Q: What does a switching path (energies and Berry phases in r²SCAN) give for the cadmium zinc oxide CdZnO₂ [Pmc2₁]?
A: The theoretical polarization switching field is 7.6 MV/cm.

Q: What does a symmetry test for polarity (on r²SCAN+U's structure) give for the lithium manganese fluoride LiMnF₃ [R-3]?
A: The theoretical polarization switching field is 0 MV/cm.